Calculated properties

Q: What does PET-OMat-S (machine-learned potential) give for Sc5Sb4Se (space group Immm)?
A: The volume is 24.6 Å³/atom.

Q: What does WC give for the (110) surface plane of TiVZn4 (space group P4/mmm) (film thickness 9.6 Å) (remark: doubtful)?
A: The workfunction is 3.45 eV.

Q: What does PBEsol+DMFT give for O-site S (S_O) (4-fold site) in Ni3O8 (space group R-3) (site fraction 1/24) (remark: not the ground state)?
A: The maximum long-time d-shell magnetic moment in the paramagnetic phase is 1.648 μ_B and the largest instantaneous d-shell magnetic moment is 1.784 μ_B.

Q: What does HSE06 give for the (101) surface of Zr2Sn (space group I4/mcm) (6.6 Å film) (remark: doubtful: it includes the strain energy of another functional's geometry)?
A: The surface formation energy is 1.66 J/m².

Q: What does HISS give for the (100) surface plane of Zr2N2O (space group I4/mmm) (film thickness 8.0 Å)?
A: The ionization energy is 5.75 eV.

Q: What does r²SCAN+SOC give for Y-site La (La_Y) (site 2 of 3) in Y3Sc2InN6 (space group Cm) (site fraction 1/6)?
A: The substitution energy is 1.68 eV.

Q: What does r2SCAN give for Fe4PdPt4 (space group I4/mmm) (remark: doubtful: the cell's symmetry or starting geometry may have kept it from a lower structure)?
A: The average distance from each atom to its closest neighbor is 2.645 angstrom, the cell parameter a is 8.008 angstrom and the lattice parameter c is 3.975 angstrom.

Task: estimate the LDA result for Cd5HgSe6 (space group P31m).
Answer: calculated maximum gap around the Fermi energy 0.255 eV and calculated highest occupied to lowest unoccupied eigenvalue gap 0.255 eV

Task: estimate the PBEsol result for the (110) surface plane of osmium disilicide (space group Cmce) (film thickness 9.5 Å).
Answer: calculated bandgap energy 0.00 eV
In experiments on bulk OsSi2 (β-FeSi2 type, orthorhombic, Cmce), the band gap is 1.4 eV (300 K, indirect).

Q: What does r²SCAN+D3(BJ) give for a neutral missing W atom (V_W) (site 1 of 2) in NbW2MoSe8 (space group Cm) (supercell of 24 atoms)?
A: The D(E) averaged from about 0.4 eV below to about 0.4 eV above E_F is 0.145 states/eV per atom.

Q: What does LDA give for a neutral Al vacancy in Sc3InAl2N6 (space group C2/m) (36-atom cell, from the pure elements) (remark: doubtful: it includes the strain energy of another functional's geometry)?
A: The E_f is 7.76 eV.

Q: What does PBEsol give for the (110) surface plane of MgLaAgIn (space group F-43m) (film thickness 7.7 Å)?
A: The D(E) averaged from about 0.2 eV below to about 0.2 eV above E_F is 0.589 states/eV per atom.